Compound; Space group; Functional; Remark; Energy relative to the Pmma phase [meV atom⁻¹]
intermetallic MoPd; Pm3̄m, #221; MEAM (force field); -; 3.45
intermetallic LaNi₂In; R3̄m, #166; MS-PBEl; doubtful: it includes the strain energy of another functional's geometry; 62.97
rock-salt GeSe; Fm-3m; rev-vdW-DF2; -; -113.0
intermetallic NbPt; R3̄m, #166; RPA@r²SCAN; -; 324.9